Simulation summary

We ran HSE06 on the (11-20) surface of AgCu3Al3 (space group R3m) (5.5 Å film) (remark: doubtful: the cells may differ in a second way, such as a distortion that only some of them made, so their differences needn't come from the stated change) and found that its workfunction is 4.17 eV.

We ran r2SCAN on arsenic on the sulfur site (next to 2 Mo and 1 W) in a sheet of MoWS2Se2 (1/12 substitution) (remark: doubtful) and found that its workfunction is 5.36 eV.

We ran LDA on the (100) surface of NbCu2 (space group I4/mmm) (8.1 Å film) and found that its workfunction is 4.56 eV.

When a (110)-oriented surface of tetragonal GaNi4Pt4 (space group I4/mmm) (film thickness 11.1 Å) is calculated with PBEsol, the workfunction is 5.43 eV.

When a (110)-oriented surface of tetragonal ZnMoZrHf (space group P4mm) (film thickness 4.8 Å) is calculated with HSE06, the workfunction is 4.18 eV.

We ran r2SCAN+D3(BJ) on a two-dimensional structure of monoclinic PtTaSe3Te (space group Cm) (thickness of 3 layers) (remark: doubtful) and found that its workfunction is 4.37 eV.

We ran PBEsol on the (110) surface of ZnSiSb2 (space group I-42d) (6.4 Å film) (remark: doubtful) and found that its workfunction is 4.80 eV.

When a (110)-oriented surface of tetragonal Mo3Ti5 (space group P4/mmm) (film thickness 9.0 Å) is calculated with r2SCAN, the workfunction is 4.57 eV.

We ran WC on the (11-20) surface of YPtP (space group P-6m2) (6.1 Å film) and found that its workfunction is 4.07 eV.

We ran HSE06 on a (10-10)-oriented surface of trigonal In2Ti6N (space group P-3m1) (film thickness 10.2 Å) and found that its workfunction is 4.22 eV.

We ran r2SCAN on a (110)-oriented surface of tetragonal Ni4CoSc5 (space group P4/mmm) (film thickness 6.6 Å) (remark: doubtful) and found that its workfunction is 3.73 eV.

We ran HISS on the (110) surface of Ag4Zn5Al (space group P4/mmm) (5.9 Å film) and found that its workfunction is 4.37 eV.

We ran SG4 on a (100)-oriented surface of orthorhombic Nb5Ti (space group Cmmm) (film thickness 9.2 Å) and found that its workfunction is 4.50 eV.

When the (010) surface of WPt2 (space group Immm) (7.9 Å film) is calculated with r2SCAN+SOC, the workfunction is 5.15 eV.

When a (010)-oriented surface of monoclinic RhRu5 (space group Cm) (film thickness 5.4 Å) is calculated with r2SCAN, the workfunction is 4.54 eV.

We ran r2SCAN on the (110) surface of TiVMoCo (space group F-43m) (4.2 Å film) and found that its workfunction is 4.25 eV.

We ran r2SCAN+D3(BJ) on a (110)-oriented surface of tetragonal In3PdSc4 (space group P4/mmm) (film thickness 7.0 Å) and found that its workfunction is 3.93 eV.

We ran LDA on a (100)-oriented surface of tetragonal AgPd2Sr2 (space group P4/mbm) (film thickness 18.5 Å) and found that its workfunction is 2.70 eV.

We ran optPBE-vdW on a (11-20) surface slab of SnAuPdSb (approximately 8 Å thick, with Si on the outermost Sn sites) and found that its workfunction is 4.76 eV.

We ran rev-vdW-DF2+SOC on a (001) surface slab of AlCuV (approximately 8 Å thick, with Mn on the outermost Cu sites) and found that its workfunction is 4.02 eV.

When a (0001) surface slab of Ag3Au2 (film thickness ~12 Å, {111}-oriented with respect to the parent cubic axes, Cu in place of the outermost Ag) is calculated with HSE06 (remark: doubtful), the workfunction is 4.43 eV.

We ran HISS on a (0001)-oriented surface of rhombohedral Sn2Pd4Mg (space group R-3m) (film thickness 21.7 Å) and found that its workfunction is 4.44 eV.

We ran HSE06 on a sheet of TaSnSSe3 (remark: doubtful) and found that its workfunction is 5.26 eV.

We ran N12 on a (100) film of YIr2P2 (about 8 Å thick (on the ordered crystal's own axes), with Rh for the outermost Ir) and found that its workfunction is 3.89 eV.

When a (110)-oriented surface of tetragonal CuRh4Zr5 (space group P4/mmm) (film thickness 7.0 Å) is calculated with AM05, the workfunction is 3.32 eV.

When a (100)-oriented surface of orthorhombic Ag3Pd (space group Pmmn) (film thickness 7.0 Å) is calculated with r2SCAN+SOC (remark: doubtful), the workfunction is 4.51 eV.

We ran optB88-vdW on a (100) surface slab of Ni2Pt6Nb (≈11-Å-thick layer with the outermost Pt substituted by Ir, indices in the ordered crystal's lattice basis) and found that its workfunction is 4.85 eV.

When a (110)-oriented surface of tetragonal Zn2ZrMg (space group P4/mmm) (film thickness 8.7 Å) is calculated with r2SCAN+SOC, the workfunction is 3.85 eV.

We ran r2SCAN+SOC on a (100)-oriented surface of β-MoGe2 (film thickness 4.9 Å) and found that its workfunction is 4.79 eV.

We ran PBEsol on a (100)-oriented surface of tetragonal WHf2Si2 (space group P4/mbm) (film thickness 9.9 Å) and found that its workfunction is 4.15 eV.

We ran r2SCAN+D3(BJ) on a two-dimensional structure of monoclinic Ag2BrCl3 (space group Pm) (thickness of 5 layers) (remark: doubtful) and found that its workfunction is 7.02 eV.

When a (10-10) surface slab of PdCrP (approximately 11 Å thick, with W on the outermost Cr sites) is calculated with PBEsol, the workfunction is 4.64 eV.